Computed values

Formula; Symmetry; Case; Theory; E_strained − E_unstrained [meV/atom]; Tension-positive uniaxial stress [GPa]
Y2ScInN4; Cm; -1.5% uniaxial strain along [100]; PET-OMAD-S (machine-learned potential); 2.596; -4.216